tetragonal CuAl2 in I4/mcm, interstitial S, θ phase, 96-atom host supercell
functional: r2SCAN
remark: the lone S has another site of nearly the same energy
shortest S-Al interatomic distance: 2.27 Å
number of nearest neighbors of the S atom: 4
relaxation volume: 24.3 Å^3
lowest eigenvalue of the elastic dipole tensor: 16.1 eV
middle eigenvalue of the elastic dipole Pij: 16.1 eV
largest principal component of the elastic dipole tensor P: 19.9 eV